DFT results

rock-salt CdS [Fm-3m], interstitial Cd, in the growth that favours it most; r²SCAN with HSE06 band edges (remark: further charges may be stable); energy of defect formation with the Fermi level at the gap centre: 0.52 eV
SrNi(CN)4·5H2O [C2/m], (010) surface, ending in 2 H over 2 H and 2 N; r²SCAN+rVV10; H surface-atom displacement along the outward normal, referenced to the slab center: -0.53 Å
BeCdSi₂P₄ [No. 82], V_P; r²SCAN with HSE06 band edges; no-phonon line energy for hole trapping by the defect in charge state -1: 1.28 eV; reorganisation energy λ for hole capture by a centre of charge -1: 0.14 eV; avg. phonon energy (h⁺ capture at q = -1): 38 meV; lower-bound Huang-Rhys factor for capture of a hole by the defect with charge -1: 3.8; classical barrier for nonradiative hole capture in charge state -1: 2.27 eV; Eem (radiative h⁺ capture, initial charge -1): 1.13 eV
magnesium scandium sulfide [No. 227], Al_Mg, under the most favorable growth conditions for the defect; r²SCAN with HSE06 band edges; energy of defect formation with the Fermi level at the gap centre: -0.78 eV
ZnSe₀.₂₅₅S₀.₇₄₅ [No. 216], random solid solution; DFT (r2SCAN); formation energy: -0.94 eV per atom
MoNiP₈(101̄0) surface [No. 163], MoP₄ termination above 2 P; DFT (r2SCAN); electron work function: 5.00 eV
Sr₂ZnP₂ [No. 72], V_P, under the most favorable growth conditions for the defect; r²SCAN+rVV10 with HSE06 band edges (remark: further charges may be stable); charge-state +3 formation energy (EF at the VB maximum): 0.07 eV; charge-state +2 formation energy (EF at the VB maximum): 0.01 eV; charge-state +1 formation energy (EF at the VB maximum): 0.27 eV
MgHfN₂ [No. 141], Li_Mg; hybrid DFT (HSE06); (0/-) thermodynamic transition level above the valence band edge: 0.00 eV; (0/-) thermodynamic transition level below the conduction band edge: 1.78 eV
Mg₂In₂Se₅ [No. 164], In_Se, Wyckoff position 2d (1/3, 2/3, 0.4); DD-RSH-CAM (remark: further charges may be stable); (+/0) thermodynamic transition level above the valence band edge: 1.27 eV; (+/0) thermodynamic transition level below the conduction band edge: 0.61 eV; (0/-) thermodynamic transition level above the valence band edge: 1.34 eV; (0/-) thermodynamic transition level below the conduction band edge: 0.53 eV
ScInO₃ [No. 148], F_O, under the most favorable growth conditions for the defect; r²SCAN with HSE06 band edges; charge-state +1 formation energy (EF at the VB maximum): -2.76 eV; charge-state -1 formation energy (EF at the VB maximum): 6.46 eV
wurtz-stannite Ag₂CdGeS₄, V_Cd; hybrid DFT (HSE06) (remark: further charges may be stable); (2+/0) thermodynamic transition level above the valence band edge: 0.09 eV; (2+/0) thermodynamic transition level below the conduction band edge: 1.66 eV; (0/2-) thermodynamic transition level above the valence band edge: 0.71 eV; (0/2-) thermodynamic transition level below the conduction band edge: 1.04 eV
BaSn2O3 [C2/c], (010) surface, ending in 2 Sn over 2 O; DFT (r2SCAN); depth of empty surface states below the conduction band minimum: 0.31 eV; directionally averaged tensile surface stress: 0.0 N/m